Computed values

1. Li2SrPuCl8 (P-1): r2SCAN+U V_zz(Li) 0.094 ×10²¹ V/m², η_Q(Li) 0.40, abs(C_Q) for Li 0.091 MHz, highest NQR transition frequency for Li 0.047 MHz, V_zz(Sr) 5.68 ×10²¹ V/m², η_Q(Sr) 0.98